Calculated properties

LAK on r2SCAN geometries predicts that an O atom (bonded to 1 Ga and 2 Zn; 2.81 Å from the defect) at an O vacancy (charge +2; the missing O was bonded to 2 Ga and 1 Zn; nearest metals Ga at 1.8 Å, Zn at 2.0 Å, Ga at 2.7 Å, Zn at 3.0 Å and Zn at 3.5 Å) in amorphous oxide with a metal composition of In:Ga:Zn = 1:3:6 (remark: such values missed their lab check; a learned potential made the glass; includes a lasting rearrangement of the glass; the sign means little, as η is near 1) has an oxygen-17 quadrupolar coupling C_Q of 3.56 MHz.
r2SCAN+rVV10 gives one Zn atom on free-standing graphene with a divacancy (at its deepest site) a vertical distance from the sheet midplane of 0.01 Å, a net atomic charge of Zn from Bader analysis of 0.97 e, a Hirshfeld moment on Zn of 0.00 μ_B, a net spin moment of 0 μ_B and a closest Zn–C distance of 1.92 Å.
rev-vdW-DF2 gives Al(CH3CH(CH2)CH3)2Cl(ads) on aluminum/rhodium-terminated RhAl(110) (remark: an adsorbate has partly split) a shortest interfacial Al–Rh bond, adsorbate Al to surface Rh of 2.51 Å, a d_min(Al_ads-Al_surf) of 3.10 Å, a shortest interfacial Cl–Al bond, adsorbate Cl to surface Al of 2.46 Å, a shortest interfacial Cl–Rh bond, adsorbate Cl to surface Rh of 2.59 Å, a maximum Al-C bond length within the adsorbate of 2.01 Å and a longest C-C bond length in the adsorbate of 1.53 Å.
r2SCAN+rVV10 predicts that a (001)-oriented ferroelectric KNbO3 film (P4mm) sandwiched between short-circuited cobalt-terminated CoAl(001) electrodes (17 cation planes thick, ending in NbO2, CsCl-type CoAl strained to fit the film, abrupt single-domain model, at the interface that the polarization points away from) (remark: not checked against measurements) has an areal number density of film Nb to electrode Al contacts of 6.3 per nm², a shortest Nb(film)–Al(electrode) distance of 3.24 Å and an average contact length d_avg from niobium in the film to aluminum in the electrode of 3.24 Å.
r2SCAN gives a Zn atom (bonded to 4 O; 2.89 Å from the defect) at an O vacancy holding one H (charge -1; as H on metal; the missing O was bonded to 3 In; nearest metals In at 1.9 Å, In at 2.2 Å, In at 2.4 Å, In at 2.5 Å and Ga at 3.6 Å) in amorphous oxide with a metal composition of In:Ga:Zn = 5:1:6 (remark: such values missed their lab check; a learned potential made the glass; it may ionize in a larger cell; metals trap two of the electrons, and in HSE06 such forms are almost never as stable as charge +1; includes a lasting rearrangement of the glass) a ⁶⁷Zn quadrupolar coupling constant C_Q of -10.3 MHz and a η (EFG) of 0.28.
harmonic transition-state theory on optB88-vdW//rev-vdW-DF2 gives SiClF3_ad → SiClF2_ad + F_ad on δ-Ni2Si (100) (Ni-terminated, axes b < a < c) (remark: the same calculation in rev-vdW-DF2 missed its lab check on barriers; DFT didn't follow the whole path) a log10 of the forward rate coefficient in s⁻¹ at 200 °C of 3.9, a log10 of the forward rate coefficient in s⁻¹ at 300 °C of 5.3, a log10 of the forward rate coefficient in s⁻¹ at 400 °C of 6.3, a log10 of the reverse rate constant in s⁻¹ at 300 °C, per site at unit coverages of 1.7 and a log10 of the reactive sticking coefficient at 300 °C of -6.2.
r2SCAN+rVV10 gives a rearranged form of amorphous Si3N4 with F and NH, after replacing 2.6 N per nm² by 3 F each (periodic surface cell, 1.16 nm² in area) (remark: a rebuilt layer, which a real surface needn't reach; one patch of a glass that a learned potential made) a ⟨q_Bader⟩, added F, CN_Si = 1 of -0.87 e and an average F-Si distance for added F with 1 bonded Si neighbors of 1.579 Å.
harmonic transition-state theory on r2SCAN+rVV10//rev-vdW-DF2 gives the reaction Co(C2H5)Cl* → Co(C2H4)Cl* + H* on Al/Co-terminated CoAl(110) (remark: the same calculation in rev-vdW-DF2 missed its lab check on barriers; the energy of spin polarization is rev-vdW-DF2's; the program warned about an electronic state; may be too high, as its change with spin is borrowed; the barrier may be too low, as DFT didn't follow the whole path; the slab's lower magnetic state isn't used) a log10 of the forward rate coefficient in s⁻¹ at 200 °C of 10.7, a log10 of the forward rate coefficient in s⁻¹ at 300 °C of 10.8, a log10 of the forward rate coefficient in s⁻¹ at 400 °C of 10.9 and a log10 of the reverse rate constant in s⁻¹ at 300 °C, per site at unit coverages of 2.5.
rev-vdW-DF2 with HSE06 band edges predicts that Hf on Ge's site in cristobalite-like GeSe2 (I-42d) (with the pure elements as reservoirs) (remark: not checked against measurements) has a formation energy ΔE_f with the Fermi level at the center of the bandgap of -1.87 eV and a most stable charge state with the Fermi level at midgap of 0.00 e.
rev-vdW-DF2//r2SCAN+rVV10 predicts that tetrakis(dimethylamido)hafnium adsorbed on a full inhibitor layer of 1,3-dimethylimidazol-2-ylidene (bound by IMe → C5H7N2* + ½ H2; 3.4 per nm²) on clean Cu(111) surface (1.48 nm² of surface per supercell) (remark: not checked against measurements) has an adsorption energy for molecular (undissociated) adsorption, negative if favorable of -0.61 eV.
HSE06 predicts that Ni substituting for Te in free-standing monolayer 2H-MoTe2 (remark: such sites, shapes and spins missed their lab check) has a separation between the Ni atom and its closest neighbour, Mo, for q = -1 of 2.58 Å, a Bader (QTAIM) charge of the Ni atom, q = -1 of -0.01 e, a M_tot (spin only, q = -2) of 2 μ_B, a separation between the Ni atom and its closest neighbour, Mo, for q = -2 of 2.53 Å and a Bader (QTAIM) charge of the Ni atom, q = -2 of -0.05 e.
ωB97M-V//r2SCAN+rVV10 predicts that the reaction N-H* + N-AlMe2* → (N)2AlMe* + CH4 (later ligand exchange; following N-H* + AlMe3 → N-AlMe2* + CH4; the grafted Al is bonded to one N and one NH2 of the surface) on AlN(10-10), outermost Al atoms each bonded to one NH2, outermost N atoms each bonded to one H (slab model with a 0.93 nm² lateral cell) (remark: r2SCAN+rVV10 missed its lab check on barriers; a higher saddle may lie on the way; a lower path may exist) has an E_a of 1.71 eV and a backward barrier from the adsorbed products of 1.13 eV.
RPBE//rev-vdW-DF2 gives the decomposition of chemisorbed or physisorbed Ti(NH)Cl3 to surface-bound TiNCl3 and H on N/Ti-terminated TiN(100) (remark: this method puts whole depositions too far uphill) a ΔE_r (each adsorbed species calculated separately) of 0.95 eV.
HSE06 predicts that the Ga_Al defect in α-Al2O3 (lowest-energy configuration for each charge state) (remark: the supercell may bias an open shell's anisotropy; not checked against measurements) has a lowest principal value of the elastic dipole tensor for q = +1, E_F = E_VBM (positive = expansive) of 4.8 eV, an intermediate principal component of the defect elastic dipole in charge state +1, Fermi energy at the valence-band maximum, positive for a defect that expands the host of 5.8 eV and a maximum principal elastic dipole, charge +1, E_F − E_VBM = 0 (positive for expansion) of 11.0 eV.
PBEsol on rescaled r2SCAN geometries gives a free-standing (111) slab, 1.09 nm thick, of RuSi (Pm-3m) (13-atomic-layer slab with two Si-terminated surfaces) (remark: not checked against measurements) an energy per atom relative to the bulk crystal at 0 K (excess atoms referenced to diamond-structure Si) of 0.229 eV atom⁻¹ and a 0 K surface excess energy per nominal area with a diamond-cubic silicon reservoir for off-stoichiometric atoms of 1.63 J/m2.
r2SCAN+rVV10 predicts that one Al atom on free-standing monolayer 1H-MoS2 with two S vacancies, one in each face and as close as they can be, at 2% biaxial tension (where it lands, in a periodic sheet of 79 atoms) has a HOMO energy relative to the vacuum level on the atom's side of -5.48 eV and an energy of the lowest unoccupied state referenced to the atom-side vacuum level of -4.86 eV.